With HSE, we obtain for vanadium (V, which isn't a vacancy) on Hf's site in monoclinic HfO2 [P21/c] (charge -1, spin 1, about C1 symmetry, nucleus: Hf with 7 O at 2.04 to 2.25 Å, 3.4 Å from the atom with the most spin) (remark: hardly checked against measurements for such a metal; the isotropic part lacks core polarization) an isotropic ¹⁷⁷Hf hyperfine coupling a of 2.54 MHz and an axial ¹⁷⁷Hf hyperfine coupling b (A∥ = a + 2b) of 0.14 MHz.